## RuW<sub>4</sub>Ta<sub>5</sub> [P4/mmm, #123]
DFT (PBEsol) results
mean density of states in a window of roughly ±0.4 eV centred on E<sub>F</sub>: 0.567 states/eV per atom

## BiMgS<sub>2</sub>Br, (100)-oriented film, ~13 Å thick, indexed on the ordered crystal's axes, outermost Bi replaced by La
HSE06 hybrid DFT results
electron affinity: 1.91 eV

## Rh<sub>4</sub>ZrSc<sub>5</sub> [P4/mmm, #123]
DFT (PBEsol) results
B<sub>0</sub>: 123 GPa

## Nb<sub>2</sub>ZrN<sub>3</sub> [R32, #155]
HSE12 results
mean density of states in a window of roughly ±0.4 eV centred on E<sub>F</sub>: 0.247 states/eV per atom

## CaGe<sub>3</sub>S<sub>4</sub> [Pm, #6], neutral S monovacancy (VS) (site 4 of 4), 32-atom supercell, referenced to the pure elements
DFT-LDA results
remark: doubtful: it includes the strain energy of another functional's geometry
formation enthalpy: 2.32 eV

## PtHf<sub>2</sub>Se<sub>3</sub>Te<sub>3</sub> [Cm, #8], 2D sheet, 1L nanosheet
rVV10 results
cleaving energy: 0.41 J/m2

## PdPt<sub>3</sub>S<sub>8</sub> [R-3m, #166], 2D sheet, 2-layer-thick film
r2SCAN+D3(BJ) results
calculated lowest direct bandgap: 1.129 eV

## CdZn4SeTe4 [Imm2]
r2SCAN+D3(BJ) results
average volume per atom: 28.0 Å³ per atom

## Cs2ZrO3 [Cmcm]
HISS results
calculated largest spacing between adjacent energy levels near the Fermi level: 6.181 eV
calculated energy gap between occupied and unoccupied states: 6.181 eV

## Zr<sub>2</sub>Hf<sub>6</sub>C<sub>4</sub>N [C2/m, #12]
HSE06 hybrid DFT results
calculated E<sub>g</sub>: 0.00 eV

## Bi<sub>4</sub>PdRh [P4/mmm, #123], (101) slab, 15.4 Å thick film
r2SCAN meta-GGA results
workfunction: 4.22 eV

## Nb<sub>3</sub>TaAs<sub>2</sub>P<sub>2</sub> [P1, #1], Ti replacing Nb (TiNb) (next to 2 As and 4 P), 1 in every 9 substituted
SCAN results
remark: doubtful: it includes the strain energy of another functional's geometry
ΔE<sub>sub</sub>: -0.09 eV